First-principles data

HgLiO in C2/m
functional: HSE06
calculated smallest direct gap: 2.12 eV

Ce2ON2 in P-3m1
functional: r2SCAN
off-diagonal share of the lattice thermal conductivity at room temperature from r2SCAN Boltzmann transport: 8 %
lattice thermal conductivity anisotropy κ_max/κ_min at room temperature (r2SCAN): 1.0
κ_lat along the lowest-conductivity axis (T = 300 K, r²SCAN): 4.52 W/m·K
mode-averaged phonon linewidth normalized by frequency at room temperature with the r2SCAN meta-GGA: 3.8 %
phonon thermal conductivity κph in the direction where it is highest, from the Boltzmann equation with r2SCAN at room temperature: 4.69 W/m·K
MFP below which phonons contribute 50% of κ_lat at room temperature (r²SCAN, BTE): 10.0 nm

LiSbC2O6 in R-3
functional: r2SCAN
ρ: 3.87 g/cm³
energy relative to the most stable decomposition products: 51 meV atom⁻¹
energy of cohesion: 5.16 eV/atom

Bi3Ti3KTe in R-3m
functional: r2SCAN
root mean square Fermi velocity: 3.34 10⁵ m/s
ωp,mid/ωp,min: 5.3

Li2PtTe in P63/mmc
functional: r²SCAN+rVV10
mean atomic volume: 18.4 Å3/atom

PaBiO4 in P4/mmm
functional: r²SCAN, of the electrons alone, at long wavelengths
refractive index n: 2.534
optical anisotropy Δn: 0.088

Na2O in Fm-3m
functional: r2SCAN
lattice thermal conductivity anisotropy ratio κ_max/κ_min at room temperature (BTE, r2SCAN): 1.00
minimum over directions of the lattice thermal conductivity κl at room temperature from r2SCAN Boltzmann transport: 9.98 W/m·K
mean relative phonon linewidth at room temperature (BTE, r2SCAN): 4.6 %
phonon thermal conductivity κph in the direction where it is highest, from the Boltzmann equation with r2SCAN at room temperature: 9.98 W/m·K
MFP below which phonons contribute 50% of κ_lat at room temperature (r²SCAN, BTE): 18.6 nm
isotopically pure average lattice thermal conductivity at room temperature (r2SCAN, BTE): 9.99 W/m·K

Li2SbAsTe4 in Cm
functional: HSE06
calculated smallest direct gap: 1.14 eV